compound	space group	theory	result
hexagonal Ti₆FeSi₂	P-62m	r²SCAN	Ti 3d orbital occupancy per atom 3.0; centroid of the occupied Ti 3d PDOS (E_F = 0) -1.48 eV; Fe 3d orbital occupancy per atom 7.0; centroid of the occupied Fe 3d PDOS (E_F = 0) -1.93 eV; Si 3p orbital occupancy per atom 3.2; centroid of the occupied Si 3p PDOS (E_F = 0) -3.06 eV
orthorhombic Ho₆Co₂Ga	Immm	r²SCAN	Ho 5d orbital occupancy per atom 2.1; centroid of the occupied Ho 5d PDOS (E_F = 0) -1.60 eV; Co 3d orbital occupancy per atom 7.9; centroid of the occupied Co 3d PDOS (E_F = 0) -1.83 eV; Ga 4s orbital occupancy per atom 1.2; centroid of the occupied Ga 4s PDOS (E_F = 0) -6.22 eV
tetragonal Ir₂MnGa	P4/mmm	r²SCAN	Ga 4p orbital occupancy per atom 2.3; centroid of the occupied Ga 4p PDOS (E_F = 0) -5.02 eV
La2Au3In5	Cmc21	r²SCAN	In 5s orbital occupancy per atom 1.2; centroid of the occupied In 5s PDOS (E_F = 0) -5.64 eV; In 5p orbital occupancy per atom 2.1; centroid of the occupied In 5p PDOS (E_F = 0) -2.96 eV
cubic EuIrAgH₆	F-43m	r²SCAN	Ag 4d orbital occupancy per atom 9.9; centre of gravity of the occupied Ag 4d states with respect to the top of the valence band -4.92 eV; H 1s orbital occupancy per atom 1.1; centre of gravity of the occupied H 1s states with respect to the top of the valence band -6.01 eV
orthorhombic Cs₂CoPt₂Se₄	Fmmm	r²SCAN+rVV10	Cs 5p orbital occupancy per atom 6.0; centre of gravity of the occupied Cs 5p states with respect to the top of the valence band -9.15 eV; Co 3d orbital occupancy per atom 7.7; centre of gravity of the occupied Co 3d states with respect to the top of the valence band -1.60 eV; Pt 5d orbital occupancy per atom 8.8; centre of gravity of the occupied Pt 5d states with respect to the top of the valence band -2.99 eV
monoclinic RuBr₃F	P2/c	r²SCAN+rVV10	Ru 4d orbital occupancy per atom 6.5; centroid of the occupied Ru 4d PDOS (E_F = 0) -2.90 eV; Br 4p orbital occupancy per atom 5.1; centroid of the occupied Br 4p PDOS (E_F = 0) -3.26 eV; F 2p orbital occupancy per atom 5.6; centroid of the occupied F 2p PDOS (E_F = 0) -5.47 eV
triclinic Er₆IrI₁₀	P-1	r²SCAN+rVV10	Er 5d orbital occupancy per atom 2.0; Ir 5d orbital occupancy per atom 7.8; centre of gravity of the occupied Ir 5d states with respect to the top of the valence band -3.05 eV; I 5p orbital occupancy per atom 5.3; centre of gravity of the occupied I 5p states with respect to the top of the valence band -4.17 eV
Cs2CeBi2Se6	C2/m	r²SCAN+rVV10	Cs 5p orbital occupancy per atom 6.0; centre of gravity of the occupied Cs 5p states with respect to the top of the valence band -8.18 eV; Ce 5d orbital occupancy per atom 2.1; Ce 4f orbital occupancy per atom 1.0; centre of gravity of the occupied Ce 4f states with respect to the top of the valence band -0.69 eV; Bi 6s orbital occupancy per atom 2.0
rhombohedral Ca₃LaRh₈	R3m	r²SCAN	La 5d orbital occupancy per atom 2.3; centroid of the occupied La 5d PDOS (E_F = 0) -2.37 eV; La 4f orbital occupancy per atom 0.2; centroid of the occupied La 4f PDOS (E_F = 0) -1.61 eV; Rh 4d orbital occupancy per atom 8.4; centroid of the occupied Rh 4d PDOS (E_F = 0) -2.16 eV
monoclinic C₁₃H₁₂N₄O₃S	P2₁/m	r²SCAN+rVV10	N 2p orbital occupancy per atom 3.2; centre of gravity of the occupied N 2p states with respect to the top of the valence band -5.43 eV; S 3p orbital occupancy per atom 3.7; centre of gravity of the occupied S 3p states with respect to the top of the valence band -3.87 eV
tetragonal BaLaB₁₂	P4/mmm	r²SCAN	B 2p orbital occupancy per atom 2.5; centroid of the occupied B 2p PDOS (E_F = 0) -5.31 eV
monoclinic Lu₂WO₆	P2/c	r²SCAN	Lu 5d orbital occupancy per atom 1.1; centre of gravity of the occupied Lu 5d states with respect to the top of the valence band -2.97 eV; Lu 4f orbital occupancy per atom 14; centre of gravity of the occupied Lu 4f states with respect to the top of the valence band -1.56 eV; W 5d orbital occupancy per atom 3.0; centre of gravity of the occupied W 5d states with respect to the top of the valence band -4.39 eV
RbCmSiS4	Pnma	r²SCAN+rVV10	Rb 4p orbital occupancy per atom 6.0; centre of gravity of the occupied Rb 4p states with respect to the top of the valence band -9.99 eV; Cm 6d electron count per atom (filled states) 1.8; Cm 5f electron count per atom (filled states) 7.1; occupied Cm 5f band center relative to the VBM -2.22 eV; Si 3p orbital occupancy per atom 2.2
tetragonal Au₂ZrGe	P4/mmm	r²SCAN	Ge 4p orbital occupancy per atom 3.0; centroid of the occupied Ge 4p PDOS (E_F = 0) -3.16 eV
orthorhombic CuAgSn	Immm	r²SCAN	Sn 5p orbital occupancy per atom 2.9; centroid of the occupied Sn 5p PDOS (E_F = 0) -3.38 eV
monoclinic Bi₂Sn₃S₆	C2/m	r²SCAN+rVV10	Bi 6s orbital occupancy per atom 2.0; centre of gravity of the occupied Bi 6s states with respect to the top of the valence band -10.94 eV; Bi 6p orbital occupancy per atom 2.2; Sn 5s orbital occupancy per atom 1.9; centre of gravity of the occupied Sn 5s states with respect to the top of the valence band -5.93 eV; Sn 5p orbital occupancy per atom 1.7
brezinaite (Cr₃S₄)	-	r²SCAN	Cr 3d orbital occupancy per atom 4.8; centroid of the occupied Cr 3d PDOS (E_F = 0) -3.00 eV; S 3p orbital occupancy per atom 4.7; centroid of the occupied S 3p PDOS (E_F = 0) -4.32 eV
monoclinic Cs₆Au₃H₂Br	C2/m	r²SCAN+rVV10	Cs 5p orbital occupancy per atom 6.0; centre of gravity of the occupied Cs 5p states with respect to the top of the valence band -8.12 eV; Au 5d orbital occupancy per atom 10; centre of gravity of the occupied Au 5d states with respect to the top of the valence band -1.82 eV; H 1s orbital occupancy per atom 1.6; centre of gravity of the occupied H 1s states with respect to the top of the valence band -0.21 eV
monoclinic Cs₈I₄Br₃	C2/m	r²SCAN+rVV10	Cs 5p orbital occupancy per atom 6.0; centre of gravity of the occupied Cs 5p states with respect to the top of the valence band -10.56 eV; I 5p orbital occupancy per atom 5.8; centre of gravity of the occupied I 5p states with respect to the top of the valence band -4.11 eV; Br 4p orbital occupancy per atom 5.8; centre of gravity of the occupied Br 4p states with respect to the top of the valence band -4.38 eV
cubic KEuFeH₆	F-43m	r²SCAN	K 3p orbital occupancy per atom 6.0; centre of gravity of the occupied K 3p states with respect to the top of the valence band -13.92 eV; Eu 5d orbital occupancy per atom 1.3; centre of gravity of the occupied Eu 5d states with respect to the top of the valence band -3.95 eV; Eu 4f orbital occupancy per atom 6.8; centre of gravity of the occupied Eu 4f states with respect to the top of the valence band -0.15 eV
C19H14F2O5	P-1	r²SCAN+rVV10	F 2p orbital occupancy per atom 5.2; centre of gravity of the occupied F 2p states with respect to the top of the valence band -6.53 eV
cubic YZrNi₄	F-43m	r²SCAN	Y 4d orbital occupancy per atom 2.4; centroid of the occupied Y 4d PDOS (E_F = 0) -2.80 eV; Zr 4d orbital occupancy per atom 3.1; centroid of the occupied Zr 4d PDOS (E_F = 0) -2.60 eV; Ni 3d orbital occupancy per atom 8.8; centroid of the occupied Ni 3d PDOS (E_F = 0) -2.17 eV
rhombohedral La₂CoNi₃	R-3m	r²SCAN	La 5d orbital occupancy per atom 2.6; centroid of the occupied La 5d PDOS (E_F = 0) -2.71 eV; La 4f orbital occupancy per atom 0.3; centroid of the occupied La 4f PDOS (E_F = 0) -1.82 eV; Ni 3d orbital occupancy per atom 8.8; centroid of the occupied Ni 3d PDOS (E_F = 0) -1.97 eV
cubic Rh₂Zr₂O₇	Fd-3m	r²SCAN	Rh 4d orbital occupancy per atom 7.3; centre of gravity of the occupied Rh 4d states with respect to the top of the valence band -2.00 eV; Zr 4d orbital occupancy per atom 1.7; centre of gravity of the occupied Zr 4d states with respect to the top of the valence band -5.48 eV; O 2p orbital occupancy per atom 4.9; centre of gravity of the occupied O 2p states with respect to the top of the valence band -4.58 eV
BiMg30MnO32	P4/mmm	r²SCAN+U	Bi 6s orbital occupancy per atom 1.8; centre of gravity of the occupied Bi 6s states with respect to the top of the valence band -11.45 eV; Bi 6p orbital occupancy per atom 2.0; centre of gravity of the occupied Bi 6p states with respect to the top of the valence band -6.31 eV; Mn 3d orbital occupancy per atom 5.2; centre of gravity of the occupied Mn 3d states with respect to the top of the valence band -5.72 eV
Hf2Mn2In	Cmmm	r²SCAN	Hf 5d orbital occupancy per atom 3.2; centroid of the occupied Hf 5d PDOS (E_F = 0) -2.19 eV; Mn 3d orbital occupancy per atom 5.6; centroid of the occupied Mn 3d PDOS (E_F = 0) -2.87 eV; In 5s orbital occupancy per atom 1.1; centroid of the occupied In 5s PDOS (E_F = 0) -6.28 eV
tetragonal Ti₅MnCo₄	P4/mmm	r²SCAN	Ti 3d orbital occupancy per atom 2.9; centroid of the occupied Ti 3d PDOS (E_F = 0) -2.24 eV; Mn 3d orbital occupancy per atom 6.0; centroid of the occupied Mn 3d PDOS (E_F = 0) -1.41 eV; Co 3d orbital occupancy per atom 7.8; centroid of the occupied Co 3d PDOS (E_F = 0) -2.58 eV
rhombohedral Y₂Zn₁₂Al₅	R-3m	r²SCAN	Y 4d orbital occupancy per atom 2.8; centroid of the occupied Y 4d PDOS (E_F = 0) -2.57 eV; Zn 3d orbital occupancy per atom 9.9; centroid of the occupied Zn 3d PDOS (E_F = 0) -8.20 eV; Al 3p orbital occupancy per atom 3.0; centroid of the occupied Al 3p PDOS (E_F = 0) -4.62 eV
orthorhombic TaNb₂B₄	Immm	r²SCAN	Ta 5d orbital occupancy per atom 3.9; centroid of the occupied Ta 5d PDOS (E_F = 0) -4.61 eV; Nb 4d orbital occupancy per atom 4.1; centroid of the occupied Nb 4d PDOS (E_F = 0) -3.47 eV; B 2p orbital occupancy per atom 2.5; centroid of the occupied B 2p PDOS (E_F = 0) -5.50 eV
tetragonal BaCu₂SnGe	P4/nmm	r²SCAN	Sn 5p orbital occupancy per atom 3.1; centroid of the occupied Sn 5p PDOS (E_F = 0) -2.86 eV; Ge 4s orbital occupancy per atom 1.7; centroid of the occupied Ge 4s PDOS (E_F = 0) -8.34 eV; Ge 4p orbital occupancy per atom 3.6; centroid of the occupied Ge 4p PDOS (E_F = 0) -2.31 eV
tetragonal Rh₂CoSn	I4/mmm	r²SCAN	Rh 4d orbital occupancy per atom 8.5; centroid of the occupied Rh 4d PDOS (E_F = 0) -2.96 eV; Co 3d orbital occupancy per atom 7.6; centroid of the occupied Co 3d PDOS (E_F = 0) -2.54 eV; Sn 5s orbital occupancy per atom 1.3; centroid of the occupied Sn 5s PDOS (E_F = 0) -8.88 eV